First-principles data

1. gaseous AsCl⁺, doublet, cation of: arsenic monochloride: ωB97X-D3(BJ) As–Cl distance 2.026 Å
2. the reaction Mo(CH2CHCH2)Cp(CO)2* + O* → Mo(CH2CHCH2)(CO)2* + cyclo[CH(O)CHCHCHCH]* on Mo(110): rev-vdW-DF2 (remark: this method puts whole depositions too far uphill) reaction energy with each species adsorbed separately 1.08 eV
3. the gas-phase dissociative ionization e⁻ + TaFCl2 → TaCl2 + F⁺ + 2 e⁻: ωB97M-V//ωB97X-D3(BJ) (remark: not checked against measurements; a ground state's spin is unsure; spin-contaminated) thermochemical threshold at 0 K 23.99 eV
4. the gas-phase dissociative ionization e⁻ + Bi(SiH3)2 → Bi(SiH3) + SiH3⁺ + 2 e⁻: CCSD(T)//ωB97X-D3(BJ) (remark: not checked against measurements) thermochemical threshold at 0 K 9.97 eV
5. Ta (Im-3m), in uniaxial strain normal to (100), lateral lattice held: DFT (r2SCAN) (remark: past the first instability in r2SCAN) smallest Christoffel matrix eigenvalue ρv² over all directions at 21% tensile strain -6.0 GPa, smallest Christoffel matrix eigenvalue ρv² over all directions at 24% tensile strain -14.4 GPa, smallest Christoffel matrix eigenvalue ρv² over all directions at 27% tensile strain -20.2 GPa, smallest Christoffel matrix eigenvalue ρv² over all directions at 42% tensile strain -11.4 GPa
6. SiO2(101) surface in the α-cristobalite phase with a silanol number of 4.9 OH/nm² (single silanols), etch step (*CH2)(*O)2SiF + H2O(g) → (*CH2)(*O)SiF(OH) + *OH (H2O breaking the Si-O back bond; CH2 in place of one of the site's O neighbours), periodic slab with a lateral area of 1.63 nm²: HSE06-D3(BJ)//r²SCAN+rVV10 with a ωB97M-V cluster correction (remark: not checked against measurements) energy change on adsorption of the intact reactant (negative if bound) -0.62 eV, reaction energy from separated reactants to product -0.01 eV
7. one Ti atom filling a monovacancy 2.3 Å beneath the Pd(111) surface: RPBE on rescaled rev-vdW-DF2 geometries (remark: the same calculation in rev-vdW-DF2 missed its lab check on pure metals) reaction energy ΔE for host + Ti(s) → Ti-substituted host + Pd(s) -3.46 eV, solute segregation energy (zero at the corresponding site 4.5 Å deep, negative where this site is more stable) -0.23 eV
8. a 5-layer stack of WSe2 in AbA BcB CaC AcA CaC stacking, sites lettered from the bottom, anions in capitals: r²SCAN+rVV10 (remark: not checked against measurements) binding energy per pair of adjacent layers 22.21 meV/Å², electrostatic potential step Δφ across the slab (vacuum above minus below) -96.4 mV, perpendicular 2D polarization P_⊥ (positive from bottom to top) -0.854 pC/m